DFT results

Task: estimate the r2SCAN+rVV10 result for hexagonal Ti$_2$GaC(0001) on cubic Ir(111).
Answer: work of separation 6.29 J/m², shortest distance across 2.45 Å and contact potential -0.868 eV

Task: estimate the r2SCAN+rVV10 result for P312 SrGeTeO6(11-20) on Fm-3m LiF(100).
Answer: work of separation 0.683 J/m², shortest distance across 1.86 Å and interface dipole 1.26 eV

Task: estimate the r2SCAN+rVV10 result for tetragonal Sn(110) on hexagonal Nb$_2$AlC(0001), fit 2.
Answer: work of separation 3.25 J/m², shortest distance across 2.82 Å and contact potential -0.285 eV

Task: estimate the r2SCAN+rVV10 result for cubic TaN(100) on cubic ScPtSb(100) (remark: this method failed a lab check: work of separation).
Answer: work of separation 1.87 J/m²

Q: What does r2SCAN+rVV10 give for fcc Pt(111) on thortveitite-type In$_2$Si$_2$O$_7$(010), fit 3 (remark: this method failed a lab check: work of separation)?
A: The work of separation is 1.64 J/m².

Task: estimate the r2SCAN+rVV10 result for perovskite KMgH$_3$(110) on rock-salt KH(110), fit 2.
Answer: work of separation 0.611 J/m², shortest distance across 2.61 Å and interface dipole 0.875 eV

Task: estimate the r2SCAN+rVV10 result for P-4m2 Ga2AsP(001) [zincblende (100)] on I41/a SrWO4(001).
Answer: work of separation 0.876 J/m², shortest distance across 2.07 Å and interface dipole 1.18 eV

Task: estimate the r2SCAN+rVV10 result for bcc Cr(110) on cubic GaAs(110) (remark: this method failed a lab check: work of separation).
Answer: work of separation 2.81 J/m²

Q: What does r2SCAN+rVV10 give for orthorhombic ScSi(001) on orthorhombic Ta$_3$N$_5$(001) (remark: this method failed a lab check: work of separation)?
A: The work of separation is 2.90 J/m².

Task: estimate the r2SCAN+rVV10 result for bcc Na(110) on tetragonal NbTe$_4$(100).
Answer: work of separation 1.22 J/m², shortest distance across 2.95 Å and contact potential -1.97 eV

Task: estimate the r2SCAN+rVV10 result for cubic MnSe(100) on orthorhombic Rb$_2$S$_3$(010).
Answer: work of separation 0.518 J/m², shortest distance across 2.65 Å and interface dipole 2.80 eV

Q: What does r2SCAN+rVV10 give for chalcopyrite CuAlTe$_2$(103) on rhombohedral CaSnF$_6$(01$\bar{1}$2)?
A: The work of separation is 0.645 J/m², the shortest distance across is 1.75 Å and the interface dipole is 1.15 eV.

Task: estimate the r2SCAN+rVV10 result for HfO$_2$(001) [Pbca] on tetragonal Zr$_3$GeO$_8$(001).
Answer: work of separation 3.39 J/m², shortest distance across 2.07 Å and interface dipole 0.436 eV

Q: What does r2SCAN+rVV10 give for δ-Ni$_2$Si(100) on chalcopyrite CuAlTe$_2$(110) (remark: this method failed a lab check: work of separation)?
A: The work of separation is 1.77 J/m².

Q: What does r2SCAN+rVV10 give for sillenite Bi$_{12}$GeO$_{20}$(110) on cubic Tm$_2$O$_3$(110)?
A: The work of separation is 1.34 J/m², the shortest distance across is 2.18 Å and the interface dipole is 0.934 eV.

Q: What does r2SCAN+rVV10 give for Fm-3m Cs2ZrCl6(110) on F-43m GaSb(110)?
A: The work of separation is 0.115 J/m², the shortest distance across is 3.61 Å and the interface dipole is -0.0383 eV.